| Formula | System | Functional | Remark | Result |
|---|---|---|---|---|
| bare TiN(100) | reaction MoCl5 → MoCl4* + Cl* at a full inhibitor layer of acetone (bound by acetone → C3H5O* + ½ H2; 3.4 per nm²), less one molecule per cell,, 1.78 nm² cell | r2SCAN+rVV10 | not checked against measurements; from a constrained structure, not a true saddle | ΔE‡ relative to the separated reactants -3.38 eV; energy barrier with respect to the adsorbed state 0.95 eV; transition-state destabilization by the inhibitor (positive if raised), inhibited minus uninhibited surface at their respective best sites 2.25 eV |
| pristine Mo(110) | reaction C4H7O* + H2 → C4H8O + H* at a full inhibitor layer of butanoic acid (bound by nPrCOOH → C4H7O* + O* + ½ H2; 3.9 per nm²), supercell area of 1.54 nm² | optB88-vdW//r2SCAN+rVV10 | r2SCAN+rVV10 missed its lab check on layers' densities and losses | energy change of reaction from isolated reactants to adsorbed products -0.22 eV; reaction energy between isolated reactants and isolated products 1.37 eV; net reaction energy with reactants and products at infinite separation and the surface annealed 1.17 eV; gaseous product desorption energy 1.59 eV |
| OH-terminated amorphous HfO2 (6.7 OH nm⁻²) | reaction O-H* + GaCl3 → O-GaCl2* + HCl, supercell area of 1.19 nm² | rev-vdW-DF2//r2SCAN+rVV10 | r2SCAN+rVV10 missed its lab check on barriers; a lower path may exist; includes a surface proton's move; one patch of a glass that a learned potential made; the products lie above the transition state; the saddle covers only an earlier part of the step | energy barrier with respect to the adsorbed state 1.14 eV |
| bare W(110) | H2 adsorbed on a full inhibitor layer of CF3COOH (bound by CF3COOH → C2OF3* + O* + ½ H2; 3.4 per nm²), 1.48 nm² cell | optB88-vdW//r2SCAN+rVV10 | r2SCAN+rVV10 missed its lab check on layers' densities and losses | non-dissociative adsorption energy (negative if bound) 0.03 eV |